{"compound": "NaH", "space_group": "Fm-3m", "system": "(001) surface, 7.2 Å film", "method": "r2SCAN", "electron affinity (EA) [eV]": 0.60}
{"compound": "PtTe2", "space_group": "P-3m1", "system": "substitutional Pb impurity at the Pt site (Pb(Pt)), 1 of 9 replaced", "method": "PBEsol", "remark": "doubtful: it relaxed to a cell whose proportions differ from the given one's by over 8%", "ΔE_sub [eV]": 1.77}